monoclinic HfO2, W–vacancy complex (WHf–VHf), charge -3, spin 1/2, about C1 symmetry, nucleus: O with 1 W at 1.85 Å and 1 Hf at 2.01 Å, 1.85 Å from the atom with the most spin / r2SCAN on HSE06 geometries (remark: in a test radical the isotropic part was over 25% off the all-electron value) / ¹⁷O isotropic hyperfine coupling constant -4.90 MHz / ¹⁷O anisotropic HFCC A_aniso (A∥ = A_iso + 2A_aniso) -12.0 MHz
α-Al2O3, Si–Si complex (SiAl–SiAl), charge +1, spin 1/2, about C1 symmetry, nucleus: O with 3 Al at 1.81 to 1.91 Å, 2.29 Å from the atom with the most spin / HSE (remark: this charge is never the stable one) / ¹⁷O isotropic hyperfine coupling constant -104 MHz / ¹⁷O anisotropic HFCC A_aniso (A∥ = A_iso + 2A_aniso) -13.1 MHz / ¹⁷O nuclear quadrupole coupling e²Qq/h 2.38 MHz / η_EFG 0.77 / N↑ − N↓ in the atom's Voronoi cell 0.093 electrons / s-projected spin magnetization within the atom's PAW sphere 0.011 electrons